Simulation summary

Q: What does r2SCAN+SOC give for a neutral Cu vacancy in BaCu2Si (R-3m) (32-atom cell)?
A: The density of states within about 0.4 eV of the Fermi level is 0.407 states/eV per atom.